ZnHgSn$_2$As$_4$ in #82 was studied in DFT (r2SCAN), where its ρ equals 6.207 g/cm3, its average nearest-neighbor distance ⟨d$_{NN}$⟩ equals 2.537 Å, its a-axis lattice constant equals 5.996 Å, its unit-cell edge length c equals 11.95 Å, its mean bond length at the Hg site for 4-fold coordination equals 2.641 Å and its mean bond length at the Zn site for 4-fold coordination equals 2.480 Å. LaZrSi in #129 was studied in rev-vdW-DF2 (remark: doubtful: it includes the strain energy of another functional's geometry), where its formation energy from the elements equals -0.59 eV/atom.